Computed values

## gas-phase proton-transfer reaction Si(CH3)2(OH)2 + H2O → Si(CH3)(OH)3 + CH4
transition-state theory with Eckart tunneling on PBE0-D3(BJ)//ωB97X-D3(BJ) results
remark: the same calculation in ωB97M-V missed its lab check on rates
log10 k_HPL at 100 °C (k in cm³/molecule/s): -36.6
log10 k_HPL at 200 °C (k in cm³/molecule/s): -32.1
log10 k_HPL at 300 °C (k in cm³/molecule/s): -29.0
log10 k_HPL at 400 °C (k in cm³/molecule/s): -26.9

## silicon (Si), substitutional S impurity complexed with a substitutional S impurity, in its lowest form at each charge
r²SCAN results
(+1/+2) defect level above the top of the valence band: 0.44 eV
shift per unit pressure of the (+2/+1) defect level measured from the valence band edge, E_T − E_V: -9 meV/GPa
∂(E_CBM − ε(+2/+1))/∂P: -9 meV/GPa

## Al2SbAs (#115), Zn substituting for Al, an ordered alloy
r²SCAN+rVV10 with HSE06 band edges results
remark: this method missed its lab check
maximum stable charge state: 0.00 e
lowest thermodynamically stable charge state: -1 e

## amorphous In-Ga-Zn-O (In:Ga:Zn = 4:1:1), Zn atom (neighbours O at 1.92, 2.06 and 2.13 Å; H at 1.56 Å; nearest metal Ga at 2.93 Å; 1.56 Å from the defect) at interstitial H (charge -1; as H on metal; nearest metals Zn at 1.6 Å, In at 2.4 Å, Ga at 2.9 Å, In at 3.0 Å and In at 3.0 Å)
HSE06 on r²SCAN geometries results
remark: such values missed their lab check; a learned potential made the glass; usually not the lowest form at this charge
nuclear quadrupole coupling constant C_Q of ⁶⁷Zn: -40.8 MHz
EFG asymmetry parameter η: 0.40